Computed values

When the (11-2) surface of Sr2RhHfO6 (P21/c) is calculated with DFT (r2SCAN), the E_vac − EF is 5.2 eV.
When the (132) Ca1 Fe3 O5 surface (Cmcm) is calculated with DFT (r2SCAN), the E_vac − EF is 3.6 eV.
We ran DFT (r2SCAN) on the (101) surface of Mo2Be (I4/mcm) and found that its E_vac − EF is 4.3 eV.
When the (105) Ni1 Ti2 V2 surface (I4/mmm) (spin-unpolarized) is calculated with DFT (r2SCAN), the E_vac − EF is 4.5 eV.
We ran DFT (r2SCAN) on the (210) surface of B2 MnZn (Pm-3m) and found that its E_vac − EF is 4.2 eV.
When the (112̄4) B4 Hf1 Ho1 surface (P6/mmm) is calculated with DFT (r2SCAN), the E_vac − EF is 3.5 eV.
We ran DFT (r2SCAN) on the (112̄0) Al1 Co3 Mn2 surface (P3̄m1) and found that its E_vac − EF is 4.6 eV.
When the (112̄0) D019 La₃Al surface is calculated with DFT (r2SCAN), the E_vac − EF is 2.6 eV.